First-principles data

r2SCAN+D3(BJ)+SOC gives Sc substituting for Ca in CaGeO3 perovskite (space group Pnma) (1 in 8) a ΔE_sub of 0.52 eV.

hybrid DFT (HSE06) gives a substitutional Y impurity at the Zr site (Y(Zr)) (next to 4 Co and 3 Ni) in orthorhombic Zr4CoNi3 (space group Pmm2, #25) (1-in-16 replacement) (remark: doubtful: it includes the strain energy of another functional's geometry) a ΔE_sub of 0.69 eV.

DFT (r2SCAN) gives a substitutional Sb impurity at the Ge site (Sb(Ge)) in triclinic La6SiGe2Se3 (space group P-1, #2) (1-in-6 replacement) a ΔE_sub of -1.22 eV.

WC predicts that Mg substituting for Ca in SrCaAuN (space group P21/m) (1 in 8) (remark: doubtful: it includes the strain energy of another functional's geometry) has a ΔE_sub of 0.60 eV.

hybrid DFT (HSE06) predicts that a substitutional Al impurity at the Cu site (Al(Cu)) in tetragonal Ba2CuZnO4 (space group P4/mmm, #123) (1-in-4 replacement) has a ΔE_sub of -5.03 eV.

r2SCAN+rVV10 gives a substitutional Se impurity at the As site (Se(As)) in trigonal In4PAsSb2 (space group P3m1, #156) (1-in-4 replacement) a ΔE_sub of -0.02 eV.

optB88-vdW predicts that a substitutional Hg impurity at the In site (Hg(In)) in monoclinic InSeS (space group P21/c, #14) (1-in-8 replacement) (remark: doubtful: it includes the strain energy of another functional's geometry) has a ΔE_sub of 1.57 eV.

DFT (r2SCAN) gives a substitutional Cd impurity at the Na site (Cd(Na)) in rhombohedral sodium metaniobate (NaNbO3) (space group R3c, #161) (1-in-8 replacement) (remark: doubtful) a ΔE_sub of 2.73 eV.

DFT (PBEsol) gives a substitutional Ag impurity at the Mn site (Ag(Mn)) in orthorhombic SrCaMnSe3 (space group Cmcm, #63) (1-in-6 replacement) (remark: not the ground state) a ΔE_sub of 0.26 eV.

optB88-vdW gives a substitutional Bi impurity at the Sb site (Bi(Sb)) in tetragonal Au2In2SnSb (space group P-4m2, #115) (1-in-4 replacement) (remark: doubtful: it includes the strain energy of another functional's geometry) a ΔE_sub of -0.02 eV.

DFT-LDA predicts that a substitutional Pt impurity at the Ru site (Pt(Ru)) in tetragonal TaRuCu (space group I4mm, #107) (1-in-9 replacement) (remark: doubtful: it includes the strain energy of another functional's geometry) has a ΔE_sub of -0.54 eV.

r2SCAN+rVV10 gives As substituting for B in wurtzite BP (space group P63mc) (1 in 24) a ΔE_sub of 4.90 eV.

r2SCAN-L gives a substitutional Mn impurity at the Nb site (Mn(Nb)) in A15 Nb3Si (1-in-24 replacement) (remark: doubtful: it includes the strain energy of another functional's geometry) a ΔE_sub of 0.27 eV.

SOGGA predicts that a substitutional La impurity at the Nb site (La(Nb)) in B1 columbium carbide (1-in-27 replacement) (remark: doubtful: it includes the strain energy of another functional's geometry) has a ΔE_sub of 4.05 eV.

AM05 gives S substituting for Se (5-fold site) in SrLuCuSe3 (space group Cmcm) (1 in 18) (remark: doubtful: it includes the strain energy of another functional's geometry) a ΔE_sub of -0.25 eV.

DFT (r2SCAN) predicts that a substitutional As impurity at the Si site (As(Si)) in tetragonal Cr4Al13Si4 (space group I-4m2, #119) (1-in-8 replacement) (remark: doubtful) has a ΔE_sub of 0.23 eV.

r2SCAN+D3(BJ) gives S substituting for O (next to 2 Ge and 1 Sn) in SnGeO4 (space group Cmmm) (1 in 16) (remark: doubtful: it includes the strain energy of another functional's geometry) a ΔE_sub of 4.11 eV.

PET-OMat-S (machine-learned potential) gives a substitutional Ag impurity at the Au site (Ag(Au)) in tetragonal LaAuBi2 (space group P4/nmm, #129) (1-in-8 replacement) a ΔE_sub of 0.24 eV.

DFT (r2SCAN) gives In substituting for Bi in La3CoBi (space group R-3m) (1 in 7) a ΔE_sub of 0.81 eV.

DFT (r2SCAN) predicts that a substitutional Ba impurity at the Rb site (Ba(Rb)) in monoclinic CsRbAuP (space group P21/m, #11) (1-in-8 replacement) (remark: doubtful) has a ΔE_sub of 0.02 eV.

PET-MAD-S 1.6 (machine-learned potential) predicts that Ca substituting for Ba in BaLa2ZnO5 (space group I4/mcm) (1 in 4) has a ΔE_sub of 0.88 eV.

hybrid DFT (HSE06) gives a substitutional Zr impurity at the vanadium site (Zr(V)) in cubic VCo3 (space group Pm-3m, #221) (1-in-8 replacement) a ΔE_sub of -0.02 eV.

SevenNet-l3i5 (machine-learned potential) predicts that a substitutional Sn impurity at the In site (Sn(In)) (site 1 of 2) in tetragonal HfTiNi2Cu2In2 (space group P-4m2, #115) (1-in-8 replacement) has a ΔE_sub of -0.24 eV.

DFT (PBEsol) gives Ca substituting for Sr (next to 4 Sn and 12 Zn) in Sr2Zn5Sn3 (space group Cmm2) (1 in 6) a ΔE_sub of 0.24 eV.